First-principles data

Ti substituted for Al at the (211) twin boundary of θ-phase CuAl$_{2}$ (solute on the Al site 1.1 Å away from the interface plane, boundary area of 0.74 nm² per solute atom) was studied in r²SCAN (remark: not checked against measurements), where its segregation energy E$_{seg}$ (zero: solute substituting in bulk CuAl$_{2}$, negative: bound) equals -0.57 eV.